First-principles data

monoclinic HfO2, W-Al pair (WHf–AlHf), charge -1, spin 1, about C1 symmetry, nucleus: Hf with 7 O at 2.03 to 2.26 Å, 3.57 Å from the atom with the most spin
functional: DD-PBE0 on HSE06 geometries
net spin on the atom (in its Voronoi cell): 0.003 electrons

HfZrO4 (Pc), La-Al pair (LaHf–AlZr), polar orthorhombic phase, Hf and Zr in alternate (001) planes, charge -1, spin 1/2, about C1 symmetry, nucleus: La with 8 O at 2.32 to 2.77 Å, part of the defect, 2.49 Å from the atom with the most spin
functional: DD-PBE0 on HSE06 geometries
remark: this charge is never the stable one
net spin on the atom (in its Voronoi cell): 0.013 electrons

4H-SiC (P63mc), Cl on C's site next to Si on C's site, 4H polytype, charge +2, spin 1/2, on the hexagonal site of C and the quasi-cubic site of C, about Cs symmetry, nucleus: Si with 4 C at 1.88 to 1.89 Å and 1 Si at 2.64 Å, 2.64 Å from the atom with the most spin, mean of 2 alike
functional: r2SCAN on HSE06 geometries
net spin on the atom (in its Voronoi cell): 0.044 electrons

InP, P-on-In antisite (PIn), charge +1, spin 1/2, about C3v symmetry, nucleus: P with 3 In at 2.56 to 2.57 Å and 1 P at 2.61 Å, with the most spin
functional: r2SCAN on HSE06 geometries
remark: its structure isn't quite that of the measured centre
net spin on the atom (in its Voronoi cell): 0.350 electrons

β-Si3N4, Mg-C pair (MgSi–CSi), charge -1, spin 1/2, about C1 symmetry, nucleus: Si with 4 N at 1.68 to 1.75 Å, 3.24 Å from the atom with the most spin
functional: r2SCAN on HSE06 geometries
net spin on the atom (in its Voronoi cell): 0.004 electrons

diamond cubic Si (Fd-3m), Bi on Si's site next to a vacancy of Si, charge +1, spin 1, about Cs symmetry, nucleus: Si with 3 Si at 2.34 to 2.36 Å and 1 Bi at 2.74 Å, 4.5 Å from the atom with the most spin, mean of 2 alike
functional: PBEsol on HSE06 geometries
remark: the ground state is unsure; not a gapped ground state in this method
net spin on the atom (in its Voronoi cell): 0.089 electrons

alpha-quartz GeO2 (P3_121), Y-Y pair (YGe–YGe), charge -1, spin 1/2, about C1 symmetry, nucleus: Y with 7 O at 2.09 to 3.01 Å, part of the defect, 4.74 Å from the atom with the most spin
functional: r2SCAN on HSE06 geometries
remark: this charge is never the stable one
net spin on the atom (in its Voronoi cell): 0.002 electrons

Ge, N-In pair (NGe–InGe), at the measured lattice, charge -1, spin 1/2, about C3v symmetry, nucleus: Ge with 4 Ge at 2.44 to 2.50 Å, 2.5 Å from the atom with the most spin, mean of 6 alike
functional: r2SCAN on HSE06 geometries
remark: the cell is far too small for this state; sensitive to the k-mesh
net spin on the atom (in its Voronoi cell): 0.020 electrons

monoclinic ZrO2, La-Cl pair (LaZr–ClO), charge +1, spin 1/2, on the O site with 3 Zr at a mean 2.09 Å, about C1 symmetry, nucleus: La with 6 O at 2.25 to 2.46 Å and 1 Cl at 2.84 Å, part of the defect, 3.75 Å from the atom with the most spin
functional: DD-PBE0 on HSE06 geometries
remark: this charge is never the stable one
net spin on the atom (in its Voronoi cell): 0.000 electrons

α-quartz SiO2 (P3221), Os on Si's site, charge -1, spin 3/2, about C2 symmetry, nucleus: Si with 4 O at 1.60 to 1.62 Å, 3.03 Å from the atom with the most spin, mean of 2 alike
functional: DD-PBE0 on HSE06 geometries
net spin on the atom (in its Voronoi cell): 0.005 electrons

AlN, Ti-Be pair (TiAl–BeAl), charge -1, spin 1/2, about Cs symmetry, nucleus: Al with 4 N at 1.85 to 1.90 Å, 3.22 Å from the atom with the most spin, mean of 2 alike
functional: DD-PBE0 on HSE06 geometries
net spin on the atom (in its Voronoi cell): 0.004 electrons

GaP, vacancy-Cd pair (VP–CdGa), charge +1, spin 1/2, about Cs symmetry, nucleus: P with 4 Ga at 2.36 Å, 5.79 Å from the atom with the most spin, mean of 2 alike
functional: r2SCAN on HSE06 geometries
remark: this charge is never the stable one
net spin on the atom (in its Voronoi cell): 0.005 electrons

alpha-Al2O3 (R-3c), La on Al's site next to interstitial Cu, charge +3, spin 1, about C1 symmetry, nucleus: O with 4 Al at 1.90 to 2.13 Å and 1 Cu at 1.92 Å, 1.92 Å from the atom with the most spin
functional: r2SCAN on HSE06 geometries
net spin on the atom (in its Voronoi cell): 0.163 electrons

Si2N2O (Cmc21), Cr on Si's site, charge -2, spin 2, about C1 symmetry, nucleus: Si with 1 O at 1.63 Å and 3 N at 1.64 to 1.74 Å, 3.04 Å from the atom with the most spin
functional: HSE06
net spin on the atom (in its Voronoi cell): 0.013 electrons
net s spin on the atom (in its PAW sphere): 0.004 electrons
net p spin on the atom (in its PAW sphere): 0.005 electrons
net d spin on the atom (in its PAW sphere): 0.002 electrons

GaAs, Si-O pair (SiAs–OAs), charge -1, spin 1/2, about C1 symmetry, nucleus: Ga with 3 As at 2.46 to 2.47 Å, with the most spin
functional: r2SCAN on HSE06 geometries
remark: this charge is never the stable one
net spin on the atom (in its Voronoi cell): 0.387 electrons